Q: What does PBEsol ΔSCF on r²SCAN+rVV10 geometries give for a surface Zr atom (bonded to 6 O, and to C of the adsorbate; 1.8 Å below the adsorbate-free surface's top heavy atom) beside reacted CF2 (split into CHFO (with OH from the slab, on Zr) and F (on Zr)) on hydroxylated m-ZrO2(-111) at a bridging OH coverage of 4.5 nm⁻² (θ = 0.75 nm⁻²) (remark: its lab check passed, but had no case like this; its calibration, in a metal, may not carry over; other products may be lower; less sure for a transition metal in a compound)?
A: The Zr 3d5/2 core ionization energy (relative to the vacuum level of the surface with no adsorbate, calibrated using one experimental peak) is 185.76 eV.